Simulation summary

| Crystal | Space group | Case | Functional | Remark | Result |
|---|---|---|---|---|---|
| Os monomer on Mo(110) | - | - | DFT (PBEsol) | the same calculation in r2SCAN+rVV10 missed its lab check on barriers | activation energy for adatom hopping along the easiest direction 0.870 eV |
| NbB2 | P6/mmm | O migration by the interstitial mechanism, in the fastest direction, within the (001) plane, under 1 bar of O2, as if the solution stayed dilute and no compound formed | r2SCAN + harmonic transition-state theory | not checked against measurements; the real crystal is probably full of vacancies, unlike this ideal one | log10 permeability in atoms/(m·s) at 100 °C -18.6; log10 permeability in atoms/(m·s) at 400 °C -2.6; log10 permeability in atoms/(m·s) at 800 °C 4.9 |
| bare β-Ga2O3(010) | - | surface Ga atom (bonded to 3 O, and to F of the adsorbate; 0.1 Å below the adsorbate-free surface's top heavy atom; Ga-O 1.76 to 1.87 Å, Ga-adsorbate F 1.97 Å) beside reacted HF (split into F (on Ga) and H (on O)), coverage 0.73 per nm² | HSE06 ΔSCF on r2SCAN+rVV10 geometries | its lab check passed, but had no case like this; the surface is metastable, as it has a lower form; its calibration, in a metal, may not carry over; other products may be lower | Ga 2p3/2 core ionization energy (relative to the vacuum level of the surface with no adsorbate, calibrated using one experimental peak) 1123.49 eV |
| BAs (F-43m) at a substitutional Te doping level of 5.7×10²⁰ cm⁻³ (As-site dopant fraction x = 1.56%) | - | periodic dopants in charge state q = 0, undoped lattice parameters from r2SCAN, w/o SOC | HSE06 on r2SCAN geometries | this method missed its lab check | calculated bandgap shift upon doping, measured between the host-like band edges -0.045 eV |
| reaction NH3* + F* → NH2* + HF* on Ru(0001) precovered with 13.8 O per nm² | - | 1.02 nm² of surface per periodic cell | harmonic transition-state theory on RPBE//rev-vdW-DF2 | the layer rearranges into a higher form than its reference, and a lower one may exist | log10 of the forward rate coefficient in s⁻¹ per surface site at 200 °C, for unit coverages of the reactants 10.1; log10 of the forward rate coefficient in s⁻¹ per surface site at 300 °C, for unit coverages of the reactants 10.5; log10 of the forward rate coefficient in s⁻¹ per surface site at 400 °C, for unit coverages of the reactants 10.8; log10 of the reverse rate constant in s⁻¹ at 300 °C, per site at unit coverages 5.0 |
| gaseous Te(NEt2)(OH) | - | name: (diethylamido)(hydroxo)tellurium | ωB97M-V//ωB97X-D3(BJ) | - | Te 5p weight in the excess-electron MO of the relaxed anion 58 %; N 2p weight in the excess-electron MO of the relaxed anion 19 %; O 2p weight in the excess-electron MO of the relaxed anion 13 %; H 1s weight in the excess-electron MO of the relaxed anion 4 %; root-mean-square radius of the excess electron's orbital at the optimized anion geometry 2.0 Å |
| 4H-silicon carbide | - | interstitial chromium, 4H, q = +1, 1 unpaired spin(s), phonon–carrier scattering neglected, 1×10^20 cm⁻³ defects | r2SCAN + T-matrix and Boltzmann transport | this method missed its lab check on dopants that give free carriers; the defect's scattering is probably a little low; leaves out scattering by the defect's spin or reorientation | average phonon-defect scattering rate at 2 THz 0.29 ns⁻¹; average phonon-defect scattering rate at 3 THz 1.6 ns⁻¹; average phonon-defect scattering rate at 4 THz 5.7 ns⁻¹; average phonon-defect scattering rate at 6 THz 38 ns⁻¹; average phonon-defect scattering rate at 8 THz 140 ns⁻¹; average phonon-defect scattering rate at 12 THz 120 ns⁻¹ |
| Zn on Hf's site near the interface of amorphous HfO2 on amorphous In3GaZn2O8 | - | 1.7 Å into the amorphous HfO2 from interface 2, at a site bonded to 6 O, Fermi level at the VBM of amorphous In3GaZn2O8, against hcp Zn and hcp Hf | hybrid DFT (HSE06) | one site in one model; a hybrid's energy for a metal is a doubtful reference; not checked against measurements | E^f (q = +1) 8.09 eV; E^f (q = 0) 8.95 eV; E^f (q = -1) 10.95 eV |
| w-aluminum nitride | - | hafnium-zirconium pair (Hf_Al–Zr_Al), charge -1, spin 1/2, about Cs symmetry, nucleus: Al with 4 N at 1.88 to 1.90 Å, 5.41 Å from the atom with the most spin, mean of 2 alike | r2SCAN on HSE06 geometries | - | ²⁷Al CQ 1.77 MHz; integrated spin magnetization in the atom's Voronoi volume 0.003 electrons |
| reaction H2* + Cl* → HCl* + H* on Ni-terminated δ-Ni2Si(100) (axes b < a < c) precovered with 5.7 Cl per nm² | - | 1.05 nm² of surface per periodic cell | optB88-vdW//rev-vdW-DF2 | not checked against measurements; an adsorbed state may be short-lived | reaction energy with each species adsorbed separately 0.46 eV |
| bare monoclinic-phase HfO2 (001) substrate | - | O atom (bonded to H and C, and to Hf of the surface; donating an H bond to O) of intact adsorbed HCOOH, adsorbed at a surface density of 0.95 × 10¹⁴ per cm² | HSE06 ΔSCF on r2SCAN+rVV10 geometries | not checked against measurements; the surface is metastable, as it has a lower form; at best metastable, as a reacted form is lower; a bond of the surface opens | ΔBE(O 1s) vs. O bonded to H and C in HCOOH(g) -1.83 eV |
| monoclinic ZrO2 | P21/c | Ag migration by the interstitial mechanism, path: the lowest for long-range travel, charge +2 | DFT (r2SCAN) | a rival form or path lies close; not checked against measurements | migration volume (positive if pressure raises the barrier) 13.4 Å3 |
| (101) surface of α-cristobalite SiO2 with 4.9 Q³ silanols/nm² | - | band of the bend of OH bonded to Si (mixed with the Si-O stretch of OH bonded to Si; motion of the slab's own bonds; one mode per cell) at the reacting site after the step O-Hf(C5H5)(NMe2)2* → O-HfH(C5H5)(NMe2)* + MeN=CH2 (earlier: HfCp(NMe2)3 binds at O-H and loses NMe2 as HNMe2), cell covering 1.6 square nanometres | r2SCAN+rVV10 | such values missed their lab check in r2SCAN+rVV10; the product may have lower forms | harmonic frequency 1000 1/cm |
| beta-Si3N4 | P63/m | B on Si's site next to Hf on Si's site, charge -1, atom: B with 4 N at 1.52 to 1.77 Å, part of the defect | r2SCAN ΔSCF | such values missed their lab check, which had only other elements | B 1s BE shift referenced to the boron-on-silicon defect with charge -1 -0.02 eV; B 1s BE shift due to initial-state effects, relative to the B-on-Si defect at q = -1 0.00 eV; core-hole screening contribution to the B 1s binding-energy shift with respect to substitutional B_Si with charge -1 -0.02 eV |
| one adsorbed V atom on an Cu(110) substrate | - | - | transition-state theory on r2SCAN+rVV10 | this method missed its lab check on barriers; the adatom is metastable, as it's lower once it enters or rearranges the surface; only a scale, as the barrier is under 3 kT | surface-diffusion hop rate per path, lowest-barrier direction, 400 °C 1.5e+11 s⁻¹ |
| substitutional Mn at an Al site of the coincidence interface joining Al-terminated θ-phase CuAl2(001) to Ta-terminated WC-structured TaN(0001) | - | solute on an Al site 1.1 Å from the interface, one per 1.08 nm², 3:15 cell match, 15° rotation, TaN strain 0.1% and -3.7% | DFT (r2SCAN) | not checked against measurements; an idealized interface, with no sites tried inside the TaN | bulk-to-segregation-site energy difference for the solute, substitutional in bulk CuAl2 as reference (negative = exothermic segregation) -0.14 eV |
| single Ta atom on free-standing ML 1H-NbS2 with one empty S column | - | - | RPBE on rev-vdW-DF2 geometries | the same calculation in r2SCAN+rVV10 missed its lab check; includes a lasting relaxation of the sheet; at its deepest site the atom has taken the place of one Nb, which it pushed off | Eb at the lowest-energy site, relative to the free atom (positive = bound) 6.96 eV; ΔE at the most stable site, relative to an adatom on the defect-free sheet 0.01 eV |
| CH2CHCH(ads) → CH2CCH(ads) + H(ads) on Al-terminated Ni2Al3(10-11) | - | - | harmonic transition-state theory on optB88-vdW//rev-vdW-DF2 | the same calculation in rev-vdW-DF2 missed its lab check on barriers | decadic logarithm of the forward rate coefficient in s⁻¹ at 200 °C 1.9; decadic logarithm of the forward rate coefficient in s⁻¹ at 300 °C 3.8; decadic logarithm of the forward rate coefficient in s⁻¹ at 400 °C 5.2; log10 of the reverse rate constant in s⁻¹ at 300 °C, per site at unit coverages 1.4 |
| amorphous 2:1:3 indium-gallium-zinc oxide | - | O atom (bonded to 1 Ga and 3 Zn at 1.81 to 2.13 Å), defect-free quenched configuration #5 | HSE06 on r2SCAN geometries | such values missed their lab check; a learned potential made the glass | ¹⁷O QCC (C_Q) 4.27 MHz |
| reaction Ti(N(CH3)2)3(Cp)* → Ti(N(CH3)2)3* + (Cp)* on Si-terminated C54-TiSi2(111) precovered with 4.4 I per nm² | - | 1.82 nm² of surface per periodic cell | optB88-vdW//rev-vdW-DF2 | the same calculation in rev-vdW-DF2 missed its lab check on clean surfaces' barriers; the layer rearranges into a higher form than its reference, and a lower one may exist; only an estimate, as no saddle converged | activation energy from the adsorbed reactant 1.39 eV; ETS relative to the gas-phase reactant 0.57 eV |
| cubic diamond (carbon) | - | substitutional technetium dopant, charge 0, spin 1/2, about D2d symmetry, nucleus: C with 4 C at 1.53 to 1.55 Å, 4.38 Å from the atom with the most spin, mean of 4 alike | hybrid DFT (HSE06) | - | smallest-magnitude principal value of the ¹³C hyperfine tensor 0.73 MHz; ¹³C hyperfine principal value A2 (intermediate in magnitude) 0.80 MHz; ¹³C hyperfine tensor eigenvalue with the largest absolute value 1.46 MHz; part of the ¹³C hyperfine constant a_iso due to core-electron spin polarization 0.00 MHz |
| bare Rh(111) slab | - | Ru atom (bonded to 6 C, and to 4 Rh of the surface) of intact adsorbed RuCp2, adsorbed at a surface density of 1.01 × 10¹⁴ per cm² | r2SCAN+rVV10 | partly dissociated, with a bond stretched by over 18%; at best metastable, as a reacted form is lower | minimum bond distance r_min(Ru–C) 2.16 Å; maximum Ru–C bond length 2.27 Å; d_min(Ru_ads–Rh_surf) 2.44 Å; largest Ru(adsorbate)–Rh(surface) bond distance 3.09 Å; height relative to the topmost heavy atom of the surface before adsorption 2.0 Å |
| product complex of the gas-phase ligand exchange Pt(acac)2 + AlI3 → Pt(acac)I + Al(acac)I2 | - | singlet; acac: acetylacetonate | r2SCAN-D4//ωB97X-D3(BJ) | not checked against measurements | enthalpy relative to the separated reactants at 298 K -202.5 kJ mol⁻¹ |
| bixbyite yttria | - | germanium-vacancy pair (Ge_Y–V_O), charge 0, spin 1/2, on the Y site with 6 O at a mean 2.28 Å, about C1 symmetry, nucleus: Y with 5 O at 2.21 to 2.30 Å, 3.79 Å from the atom with the most spin | hybrid DFT (HSE06) | this charge is never the stable one; the isotropic part lacks core polarization | isotropic part of the ⁸⁹Y hyperfine tensor -54.4 MHz; ⁸⁹Y uniaxial hyperfine constant (A∥ − a_iso)/2 -4.91 MHz |
| amorphous In-Ga oxide (In:Ga = 3:1) | - | O atom (bonded to 2 In and 1 Ga at 1.85 to 2.13 Å), defect-free, quenched sample 5 | HSE06 on r2SCAN geometries | such values missed their lab check; a learned potential made the glass | ¹⁷O QCC (C_Q) 4.26 MHz |
| non-polar orthorhombic (Pbcn) HfO2 with S on 3.12% of the anion sites | - | fully relaxed Hf32O62S2 supercell | r2SCAN+rVV10 | - | effective coordination number of hafnium 5.7; mean Hf bond length 2.086 Å; effective coordination number of oxygen 2.9; mean O bond length 2.084 Å; effective coordination number of sulfur 3.7; mean S bond length 2.514 Å |
| zb-AlN:Be,Zr with Be on 12.5% and Zr on 12.5% of cation sites | - | zero external stress, random alloy modelled by one Al36Be6Zr6N48 SQS | r2SCAN+rVV10 | - | Bader charge of Al (average) 2.49 e; Bader charge of Zr (average) 2.26 e; Bader charge of Be (average) 1.73 e; Bader charge of N (average) -2.36 e |
| one additional H atom incorporated in an amorphous Ti42C17N41 matrix | - | cell average, transition state limiting the easiest long-range path | DFT (r2SCAN) | a learned potential made the glass | shortest H–host distance 1.28 Å; first-shell coordination number of H 3 |
| GaN (P63mc) at a doping level of 1.2×10²¹ cm⁻³ (2.78% substitution of Ga by B) | - | periodic dopants in charge state q = 0, undoped lattice parameters from r2SCAN, w/o SOC | LAK on r2SCAN geometries | not checked against measurements | calculated bandgap of the undoped material 2.704 eV; calculated doped-supercell band gap (filled to empty bands, sampled k-points) 2.637 eV |
| non-crystalline In-Ga oxide of metal composition In:Ga = 1:5 | - | O atom (bonded to 3 Ga; 3.38 Å from the defect) at interstitial H (charge -1; as a hydroxyl; nearest metals Ga at 2.3 Å, Ga at 2.5 Å, Ga at 2.6 Å, Ga at 2.7 Å and Ga at 2.7 Å) | DFT (r2SCAN) | not checked against measurements; a learned potential made the glass; metals trap two of the electrons, and in HSE06 such forms are almost never as stable as charge +1; includes a lasting rearrangement of the glass; without the cell's charged background, about 0.2 eV higher per unit of positive charge; with the core hole its sign may differ | initial-state O 1s core-level shift (CLS) from the mean O binding energy in the defect-free film 0.05 eV; defect-induced initial-state shift in the O 1s binding energy of the same atom -0.17 eV |
| bare Pt(111) slab | - | C atom (bonded to 3 H and Si; one of 2 alike) of intact adsorbed SiMe2(NMe2)2, adsorbed at a surface density of 0.94 × 10¹⁴ per cm² | r2SCAN on r2SCAN+rVV10 geometries | - | ground-state partial charge on C from Bader analysis -0.82 e; net Bader charge of the core-ionized carbon atom, core-hole charge included -1.46 e; gain in QTAIM electron population of the adsorbate due to the core hole (exaggerates the charge transfer) 0.44; peak-to-peak variation of the initial-state carbon 1s shift among like atoms 0.30 eV |
| reaction 5 Ni(tmeda)Cl2(g) + 13/2 [Al(N(CH3)2)3]2(g) → Ni5Al3(s) + 10 Al(N(CH3)2)2Cl(g) + 5 tmeda(g) + 19 CH3NCH2(g) + 19/2 H2(g) | - | tmeda: tetramethylethylenediamine | ωB97M(2) with measured sublimation enthalpies and rev-vdW-DF2's formation energy of the solid | the same calculation in ωB97M-V missed its lab check | ΔH(298 K) of reaction 30.95 eV |